DD-PBE0 on HSE06 geometries run on AlN, H_i–Ge_Al pair, charge +1, spin 1/2, about Cs symmetry, nucleus: Al with 4 N at 1.88 to 1.90 Å, 3.96 Å from the atom with the most spin (remark: this charge is never the stable one; the isotropic part lacks core polarization) finished: isotropic ²⁷Al HFCC = 28.6 MHz, axial part b of the aluminum-27 hyperfine interaction (A∥ = A_iso + 2b) = 2.84 MHz